{"formula": "Sn2NbZrO6", "sg": "P4/mmm", "xc": "DFT-PBEsol", "mass per unit volume [g/cm3]": 6.334, "average nearest-neighbor distance [angstrom]": 2.188, "lattice constant a [angstrom]": 4.079, "c-axis lattice parameter [angstrom]": 8.154, "average Sn-site bond length (12 nearest neighbors) [angstrom]": 2.884}
{"formula": "Al3As2Sb", "sg": "P3m1", "xc": "DFT (r2SCAN)", "mass per unit volume [g/cm3]": 3.902, "average nearest-neighbor distance [angstrom]": 2.492, "lattice constant a [angstrom]": 4.132, "c-axis lattice parameter [angstrom]": 10.15, "average Al-site bond length (4 nearest neighbors) [angstrom]": 2.534}
{"formula": "WV3Se6Te2", "sg": "P3m1", "xc": "rev-vdW-DF2", "mass per unit volume [g/cm3]": 6.878, "average nearest-neighbor distance [angstrom]": 2.539, "lattice constant a [angstrom]": 3.374, "c-axis lattice parameter [angstrom]": 26.09, "average V-site bond length (6 nearest neighbors) [angstrom]": 2.557}
{"formula": "Sn6CO", "sg": "P312", "xc": "DFT-PBEsol", "mass per unit volume [g/cm3]": 7.223, "average nearest-neighbor distance [angstrom]": 2.426, "lattice constant a [angstrom]": 5.946, "c-axis lattice parameter [angstrom]": 5.559, "average Sn-site bond length (2 nearest neighbors) [angstrom]": 2.444}
{"formula": "FeZrO3", "sg": "R3c", "xc": "DFT-PBE", "mass per unit volume [g/cm3]": 5.487, "average nearest-neighbor distance [angstrom]": 2.070, "lattice constant a [angstrom]": 5.350, "c-axis lattice parameter [angstrom]": 14.29, "average Fe-site bond length (6 nearest neighbors) [angstrom]": 2.146}
{"formula": "RbCdI3", "sg": "P63mc", "xc": "DFT (r2SCAN)", "mass per unit volume [g/cm3]": 4.493, "average nearest-neighbor distance [angstrom]": 3.229, "lattice constant a [angstrom]": 8.276, "c-axis lattice parameter [angstrom]": 7.210, "average I-site bond length (2 nearest neighbors) [angstrom]": 3.003}
{"formula": "Al2In2N3As", "sg": "P3m1", "xc": "rev-vdW-DF2", "mass per unit volume [g/cm3]": 5.197, "average nearest-neighbor distance [angstrom]": 2.095, "lattice constant a [angstrom]": 3.525, "c-axis lattice parameter [angstrom]": 11.89, "average In-site bond length (4 nearest neighbors) [angstrom]": 2.176}
{"formula": "CaGa2Al2", "sg": "Imm2", "xc": "DFT-PBEsol", "mass per unit volume [g/cm3]": 3.817, "average nearest-neighbor distance [angstrom]": 2.690, "lattice constant a [angstrom]": 4.210, "unit-cell parameter b [angstrom]": 4.414, "c-axis lattice parameter [angstrom]": 10.93, "average Ca-site bond length (16 nearest neighbors) [angstrom]": 3.388}